A neutral Hg-on-Cd antisite defect (Hg_Cd) (next to 3 S and 1 Te) in HgCd4S3Te2 [Cm] (30-atom cell, μi = μi(pure element)) was studied in hybrid DFT (HSE06), where its defect formation energy equals 0.96 eV.
A neutral Te-on-Hf antisite in HfTiSe3Te [P21/m] (24-atom cell, from the pure elements) was studied in rVV10, where its defect formation energy equals 4.01 eV.
Within SevenNet-0 (machine-learned potential), a neutral Ge-on-Si antisite in GeSiO4 [P-421m] (24-atom cell, from the pure elements) is found to have a defect formation energy of 3.06 eV.
Within PET-OMat-S (machine-learned potential), neutral Cu at an interstitial site (Cu_i) in Hg6BeTe7 [R3] (28-atom cell, μi = μi(pure element)) is found to have a defect formation energy of 0.81 eV.
Within PET-MAD-S 1.6 (machine-learned potential), a neutral Y vacancy in Y3Pd2In3 [P31m] (24-atom cell, from the pure elements) is found to have a defect formation energy of 3.26 eV.
A neutral Mg interstitial in Mg3Zr [P4/mmm] (32-atom cell, Zr-rich) was studied in DFT (r2SCAN) (remark: doubtful), where its defect formation energy equals 2.49 eV.
Within MACE-MPA-0 (machine-learned potential), a neutral Mn vacancy in Ta3Mn [Pm-3n] (32-atom cell, Mn-rich) is found to have a defect formation energy of 2.82 eV.
Within DFT (PBEsol), a neutral Ti monovacancy (V_Ti) in PdPt2Ti2 [P4/mbm] (30-atom cell, μi = μi(pure element)) is found to have a defect formation energy of 2.94 eV.